First-principles data

r2SCAN gives tetragonal Ru2NbAl (No. 123) a σ_abs/V for a small spherical nanoparticle in water at λ = 400–700 nm of 7.4 μm²/μm³ and a σ_abs/V for a small spherical nanoparticle in water at λ = 700–1350 nm of 2.6 μm²/μm³. r²SCAN+rVV10 gives tetragonal BiSn4Te5 (No. 87) a σ_abs/V for a small spherical nanoparticle in water at λ = 400–700 nm of 8.8 μm²/μm³ and a σ_abs/V for a small spherical nanoparticle in water at λ = 700–1350 nm of 2.2 μm²/μm³. r2SCAN gives Mg6ZnAl (P-6m2) a σ_abs/V for a small spherical nanoparticle in water at λ = 400–700 nm of 5.5 μm²/μm³ and a σ_abs/V for a small spherical nanoparticle in water at λ = 700–1350 nm of 1.5 μm²/μm³. r2SCAN gives MgNi4Sn6 (I-42m) a σ_abs/V for a small spherical nanoparticle in water at λ = 400–700 nm of 14 μm²/μm³ and a σ_abs/V for a small spherical nanoparticle in water at λ = 700–1350 nm of 5.9 μm²/μm³. r2SCAN predicts that orthorhombic Zr3IrC (No. 63) has a σ_abs/V for a small spherical nanoparticle in water at λ = 400–700 nm of 16 μm²/μm³ and a σ_abs/V for a small spherical nanoparticle in water at λ = 700–1350 nm of 5.0 μm²/μm³. r2SCAN predicts that orthorhombic Nb3CP (No. 63) has a σ_abs/V for a small spherical nanoparticle in water at λ = 400–700 nm of 14 μm²/μm³ and a σ_abs/V for a small spherical nanoparticle in water at λ = 700–1350 nm of 5.0 μm²/μm³. r2SCAN predicts that orthorhombic TaRh6Be5 (No. 71) has a σ_abs/V for a small spherical nanoparticle in water at λ = 400–700 nm of 13 μm²/μm³ and a σ_abs/V for a small spherical nanoparticle in water at λ = 700–1350 nm of 6.2 μm²/μm³. r²SCAN+rVV10 gives trigonal RbScAu2Sb2 (No. 164) a σ_abs/V for a small spherical nanoparticle in water at λ = 400–700 nm of 15 μm²/μm³ and a σ_abs/V for a small spherical nanoparticle in water at λ = 700–1350 nm of 4.0 μm²/μm³. r2SCAN gives HoRuB4 (Pbam) a σ_abs/V for a small spherical nanoparticle in water at λ = 400–700 nm of 11 μm²/μm³ and a σ_abs/V for a small spherical nanoparticle in water at λ = 700–1350 nm of 5.8 μm²/μm³. r2SCAN predicts that monoclinic Sr2Ag2In3 (No. 12) has a σ_abs/V for a small spherical nanoparticle in water at λ = 400–700 nm of 21 μm²/μm³ and a σ_abs/V for a small spherical nanoparticle in water at λ = 700–1350 nm of 4.6 μm²/μm³. r2SCAN predicts that tetragonal Ti2TaZnC (No. 123) has a σ_abs/V for a small spherical nanoparticle in water at λ = 400–700 nm of 11 μm²/μm³ and a σ_abs/V for a small spherical nanoparticle in water at λ = 700–1350 nm of 4.1 μm²/μm³. r2SCAN predicts that tetragonal Ca2Cu3ZnSi4 (No. 115) has a σ_abs/V for a small spherical nanoparticle in water at λ = 400–700 nm of 16 μm²/μm³ and a σ_abs/V for a small spherical nanoparticle in water at λ = 700–1350 nm of 9.0 μm²/μm³. r2SCAN gives orthorhombic ScAgZn14 (No. 38) a σ_abs/V for a small spherical nanoparticle in water at λ = 400–700 nm of 7.8 μm²/μm³ and a σ_abs/V for a small spherical nanoparticle in water at λ = 700–1350 nm of 2.5 μm²/μm³. r2SCAN predicts that Rh4In3Sn (I4/mmm) has a σ_abs/V for a small spherical nanoparticle in water at λ = 400–700 nm of 19 μm²/μm³ and a σ_abs/V for a small spherical nanoparticle in water at λ = 700–1350 nm of 7.6 μm²/μm³. r2SCAN predicts that hexagonal CaYPd6 (No. 187) has a σ_abs/V for a small spherical nanoparticle in water at λ = 400–700 nm of 13 μm²/μm³ and a σ_abs/V for a small spherical nanoparticle in water at λ = 700–1350 nm of 7.6 μm²/μm³. r2SCAN predicts that orthorhombic MoRu3P2 (No. 26) has a σ_abs/V for a small spherical nanoparticle in water at λ = 400–700 nm of 10 μm²/μm³ and a σ_abs/V for a small spherical nanoparticle in water at λ = 700–1350 nm of 2.6 μm²/μm³.